Formula, Symmetry, Functional, Remark, "Relative permittivity εr (electronic contribution, averaged over directions)", Long-wavelength index of refraction (isotropic average)
monoclinic PbSnSrRb2Se4, "Cm, monoclinic", DFT-PBEsol, doubtful, 6.778, 2.603
monoclinic GaAlIn2P3As, "Cm, monoclinic", DFT-PBEsol, doubtful, 10.92, 3.305